Computed values

Crystal	Symmetry	Method	Calculated lowest direct bandgap [eV]
MoMg₃O₆	R3, No. 146	HSE	4.02